Calculated properties

r2SCAN with HSE06 band edges predicts that interstitial Co in α-AlF3 in R-3c, no. 167 (remark: a lower state may be missing; less sure for a partly filled d or f shell; the host's gap may be too narrow) has a (+/-) charge transition level above the VBM of 8.84 eV, a (+/-) charge transition level below the CBM of 1.68 eV, a (-/2-) charge transition level above the VBM of 10.21 eV and a (-/2-) charge transition level below the CBM of 0.31 eV.

scalar-relativistic LDA gives a neutral Cl atom interacting with a neutral Zn atom in vacuum (lowest-energy state found, zero impact parameter, as a function of c.m. collision energy) (remark: not checked against measurements) a turning-point distance for a collision energy of 1000 eV of 0.4971 Å and a turning-point distance for a collision energy of 3000 eV of 0.3305 Å.